## ZrPbTeSe6 (space group Cm)
GGA-PBEsol results
average bond length from Pb to its 6 closest atoms: 2.899 Å
average bond length from Zr to its 6 closest atoms: 2.687 Å

## Sr4ZrPb3O12 (space group P-1)
r²SCAN results
average bond length from Pb to its 6 closest atoms: 2.172 Å